DFT results

| Compound | Case | Functional | Remark | E_seg vs. substitutional solute in bulk Mo (E_seg < 0: segregation favored) [eV] |
|---|---|---|---|---|
| Sb at the Σ9 (221)[1-10] symmetric tilt grain boundary in bcc Mo | substituting for Mo 2.7 Å from the boundary plane, one solute atom per 0.89 nm² | r2SCAN | this method missed its lab check | -0.57 |